Calculated properties

- rhombohedral Y₈Au₃Te₄Se [R3̄m]: r²SCAN+rVV10 unscreened Drude plasma energy 2.19 eV, lowest bare plasma energy over all polarisations 2.01 eV, energy of the lowest-lying plasmon 14.49 eV, solar energy absorption of an opaque layer 56 %, T_lum (film thickness 10 nm) 53 %, hyperbolic window width 0.00 eV
- monoclinic Ni₆Zn₅Al [P2/m]: r2SCAN unscreened Drude plasma energy 6.22 eV, lowest bare plasma energy over all polarisations 5.17 eV, energy of the lowest-lying plasmon 15.24 eV, localised surface plasmon Q factor (−ε1/ε2) for 633 nm light 0.62, solar energy absorption of an opaque layer 37 %, T_lum (film thickness 10 nm) 37 %
- Y2NiAuC [P4/mmm]: r2SCAN unscreened Drude plasma energy 4.60 eV, lowest bare plasma energy over all polarisations 3.98 eV, energy of the lowest-lying plasmon 12.78 eV, localised surface plasmon Q factor (−ε1/ε2) for 633 nm light 0.13, solar energy absorption of an opaque layer 45 %, T_lum (film thickness 10 nm) 36 %
- monoclinic W₅Mo [C2/m]: r2SCAN unscreened Drude plasma energy 7.37 eV, energy of the lowest-lying plasmon 10.41 eV, solar energy absorption of an opaque layer 38 %, T_lum (film thickness 10 nm) 16 %, hyperbolic window width 0.00 eV, average interband ε₂ between 800 and 2500 nm 21
- rhombohedral SrYTe₂ [R3̄m]: r²SCAN+rVV10 unscreened Drude plasma energy 3.92 eV, lowest bare plasma energy over all polarisations 3.26 eV, energy of the lowest-lying plasmon 1.61 eV, width of the transparent region above the plasmon frequency 0.00 eV, solar energy absorption of an opaque layer 64 %, T_lum (film thickness 10 nm) 83 %
- Ru2InSi [P4/mmm]: r2SCAN unscreened Drude plasma energy 5.83 eV, lowest bare plasma energy over all polarisations 4.90 eV, energy of the lowest-lying plasmon 20.55 eV, solar energy absorption of an opaque layer 45 %, T_lum (film thickness 10 nm) 27 %, hyperbolic window width 0.00 eV
- SrCdGa3 [I-4m2]: r2SCAN unscreened Drude plasma energy 4.83 eV, lowest bare plasma energy over all polarisations 3.66 eV, energy of the lowest-lying plasmon 11.90 eV, solar energy absorption of an opaque layer 40 %, T_lum (film thickness 10 nm) 16 %, hyperbolic window width 0.00 eV
- Sr2Pd12P7 [P-3]: r2SCAN unscreened Drude plasma energy 2.58 eV, lowest bare plasma energy over all polarisations 2.23 eV, energy of the lowest-lying plasmon 15.99 eV, localised surface plasmon Q factor (−ε1/ε2) for 633 nm light 0.36, solar energy absorption of an opaque layer 44 %, T_lum (film thickness 10 nm) 34 %
- orthorhombic CuAl [Cmcm]: r2SCAN unscreened Drude plasma energy 8.19 eV, lowest bare plasma energy over all polarisations 6.69 eV, energy of the lowest-lying plasmon 16.25 eV, localised surface plasmon Q factor (−ε1/ε2) for 633 nm light 0.51, solar energy absorption of an opaque layer 27 %, T_lum (film thickness 10 nm) 23 %
- Ca2Au7In [P-4m2]: r2SCAN unscreened Drude plasma energy 4.78 eV, lowest bare plasma energy over all polarisations 4.70 eV, localised surface plasmon Q factor (−ε1/ε2) for 633 nm light 0.95, solar energy absorption of an opaque layer 32 %, T_lum (film thickness 10 nm) 43 %, hyperbolic window width 0.00 eV
- orthorhombic Sr₂Au₂Al [Fdd2]: r2SCAN unscreened Drude plasma energy 3.33 eV, lowest bare plasma energy over all polarisations 2.19 eV, energy of the lowest-lying plasmon 8.60 eV, localised surface plasmon Q factor (−ε1/ε2) for 633 nm light 0.75, solar energy absorption of an opaque layer 33 %, T_lum (film thickness 10 nm) 35 %
- monoclinic Hf₂Pd₃Cu₂ [C2/m]: r2SCAN unscreened Drude plasma energy 3.75 eV, lowest bare plasma energy over all polarisations 3.00 eV, energy of the lowest-lying plasmon 11.05 eV, solar energy absorption of an opaque layer 48 %, T_lum (film thickness 10 nm) 26 %, hyperbolic window width 0.00 eV